Within r2SCAN, Hf3ZrO8 (I-42m, No. 121) (biaxial ε_∥ = -2%, (001) plane) is found to have an average electron effective mass of 1.09 m_0.

Within BEEF-vdW, VCuAl (P4/nmm, No. 129) (biaxial ε_∥ = -1%, (100) plane) is found to have an electronic density of states near the Fermi level (within about 0.2 eV) of 0.563 states/eV per atom, a strain-induced change in total energy of 1.789 meV per atom and an average of the two in-plane principal stresses (tension taken as positive) of -1.915 GPa.

Within MACE-MPA-0 (machine-learned potential), ZrPd2RuSi4 (Pm, No. 6) is found to have an E_f of -0.54 eV/atom.

Within PBEsol, H-type La2Si2O7 (P-1, No. 2) (-0.8% uniaxial strain parallel to [010]) is found to have a strain-induced change in total energy of 0.390 meV per atom and a uniaxial stress σ (positive in tension) of -1.218 GPa.